{"compound": "rhombohedral NpAc6O12", "space_group": "R-3", "method": "HSE", "theoretical energy gap [eV]": 3.7}
{"compound": "trigonal SrAs2O6", "space_group": "P-31m", "method": "DD-r²SCANH with spin-orbit coupling", "excess of the smallest direct bandgap over the fundamental bandgap at the DD-r2SCANH level [eV]": 0.26}
{"compound": "tetragonal Ga2SiS", "space_group": "I-42d", "method": "Boltzmann equation in r²SCAN", "fractional contribution of intermode tunnelling to κ_ph at T = 300 K from the phonon Boltzmann equation in r2SCAN [%]": 1.51, "anisotropy factor κ_lat(max)/κ_lat(min) at T = 300 K from the BTE with the r2SCAN meta-GGA": 1.04, "κ_lat along the lowest-conductivity axis (T = 300 K, BTE, r²SCAN) [W m-1 K-1]": 12.84, "average phonon linewidth-to-frequency ratio at 300 K from the Boltzmann transport equation with r2SCAN [%]": 1.45, "BTE-calculated mean phonon thermal conductivity κ_ph at 300 K using the r²SCAN functional [W m-1 K-1]": 13.02}
{"compound": "orthorhombic Cd5Pr2", "space_group": "Ibam", "method": "r²SCAN", "heat of formation [eV atom⁻¹]": -0.3}
{"compound": "orthorhombic La4O4SeS2", "space_group": "Amm2", "method": "DD-RSH-CAM with spin-orbit coupling", "theoretical energy gap [eV]": 3.6}
{"compound": "monoclinic TiBa2O4", "method": "r²SCAN, harmonic", "r2SCAN frequency of the lowest optical mode at Γ (negative values denote imaginary frequencies) [cm^-1]": 48, "highest zone-centre mode frequency from r²SCAN, neglecting LO–TO splitting [cm^-1]": 772, "minimum r2SCAN phonon frequency at cell-doubling zone-boundary points (negative if imaginary) [cm^-1]": 30, "largest-magnitude imaginary frequency in the r2SCAN phonon spectrum (shown as negative, 0 if none) [cm^-1]": 0, "highest lattice vibrational frequency from the r2SCAN meta-GGA [cm^-1]": 823, "mean vibrational frequency from the r²SCAN functional [cm^-1]": 286}
{"compound": "tetragonal Zn2Zr4O", "space_group": "P4/mmm", "system": "(110)-oriented surface", "method": "r²SCAN", "work function [eV]": 3.7}
{"compound": "monoclinic Ga2Si2O7", "space_group": "P21/c", "method": "HSE", "lattice thermal conductivity (LTC) along the highest-LTC direction, HSE06-BTE, 300 K [W m-1 K-1]": 11.01}
{"compound": "orthorhombic ZnBiRbTe3", "space_group": "Cmcm", "method": "r²SCAN+rVV10", "bulk modulus K [GPa]": 23}
{"compound": "AuCu3-type Ga3Sc", "system": "(111)-oriented surface", "method": "r²SCAN", "specific surface energy [J/m2]": 0.8}
{"compound": "α-Bi2Se3", "method": "r²SCAN+rVV10", "shear modulus [GPa]": 20, "elastic modulus (E) [GPa]": 51, "measured": "Bi2Se3 (rhombohedral, R-3m): Young's modulus 58.6 GPa (298 K, 360 nm polycrystalline (001)-oriented film on sapphire, nanoindentation)"}
{"compound": "rhombohedral HgMgTeSe", "space_group": "R3m", "system": "temperature: 300", "method": "Boltzmann equation in PBEsol", "PBEsol-BTE ⟨κ_lat⟩ at 300 K [W m-1 K-1]": 2.18, "smallest principal value of the PBEsol BTE lattice thermal conductivity tensor at 300 K [W m-1 K-1]": 1.37, "PBEsol-BTE phonon thermal conductivity anisotropy factor (maximum/minimum) at T = 300 K": 1.89, "mean frequency-normalised phonon broadening at 300 K from Boltzmann transport with the PBEsol functional [%]": 5.09, "interband tunnelling share of κ_lat at 300 K (Boltzmann equation, PBEsol functional) [%]": 3.49}